* GeMg2Se3 (#164): PBE formation energy -0.87 eV/atom
* SiGeO4 (Cmmm): revPBE formation energy -1.81 eV/atom
* TaMo2ReS8 (#187): PBE+D3(BJ) formation energy -0.88 eV/atom
* ScInN2 (#8): r2SCAN (remark: doubtful: it includes the strain energy of another functional's geometry) formation energy -1.04 eV/atom
* AlC2N (#25): SCAN (remark: doubtful: it includes the strain energy of another functional's geometry) formation energy 0.35 eV/atom
* ZrTi3Se8 (C222): SevenNet-l3i5 (machine-learned potential) formation energy -1.00 eV/atom
* Cd4S2SeTe (#156): SCAN (remark: doubtful: it includes the strain energy of another functional's geometry) formation energy -0.66 eV/atom
* DyNiGe3 (#65): PBE formation energy -0.57 eV/atom
* Fe4Co3Mn (#65): PBE formation energy -0.01 eV/atom
* GdTlMo2O8 (P4/nnc): PBE+U formation energy -2.41 eV/atom
* GeHfO4 (F-43m): revPBE formation energy -2.26 eV/atom
* In2GaSe3 (C2/m): PBEsol+D3 (remark: doubtful: it includes the strain energy of another functional's geometry) formation energy -0.50 eV/atom
* K2TaNbO6 (#99): revTPSS formation energy -2.57 eV/atom
* MgAl (Fd-3m): MACE-MPA-0 (machine-learned potential) formation energy 0.04 eV/atom
* BeS (Fm-3m): r2SCAN formation energy -0.61 eV/atom; vs experiment: BeS (F-43m): formation enthalpy = -230 kJ/mol
* BiSbSe3 (#71): LAK (remark: doubtful: it includes the strain energy of another functional's geometry) formation energy 0.07 eV/atom